First-principles data

A (100)-oriented film of Rh2Ge (around 11 Å in thickness) was studied in optB86b-vdW, where its average DOS within approximately ±0.2 eV of the Fermi level equals 0.881 states/eV per atom.
Within HSEsol, ScZrRh2 (space group Fm-3m, #225) is found to have an average DOS within approximately ±0.2 eV of the Fermi level of 0.643 states/eV per atom and an average band velocity magnitude at EF of 5.026 10⁵ m/s.
TiTaMo2 (space group P4mm, #99) was studied in r²SCAN, where its average DOS within approximately ±0.2 eV of the Fermi level equals 1.021 states/eV per atom and its average band velocity magnitude at EF equals 4.363 10⁵ m/s.
a (001)-oriented IrNi surface (space group I41/amd, #141) (film 9.3 angstroms in thickness) was studied in r²SCAN, where its average DOS within approximately ±0.2 eV of the Fermi level equals 1.470 states/eV per atom.